DFT results

bare Rh(111) surface, surface Rh atom (bonded to 9 Rh, and to Co of the adsorbate; level with the adsorbate-free surface's top heavy atom; one of 3 alike) beside the adsorbed product of the step Co(C5H5)(CO)* → Co(C5H5)* + CO* (earlier: CoCp(CO)2 dissociates at its bond to CO), θ = 1.01 nm⁻² | PBEsol ΔSCF on r²SCAN+rVV10 geometries (remark: its lab check passed, but had no case like this; may be in another magnetic state; the product may have lower forms) | Rh 3d5/2 binding energy (referenced to the Fermi level, calibrated to one measured line): 306.95 eV | Rh 3d5/2 CLS relative to the substrate component: -0.26 eV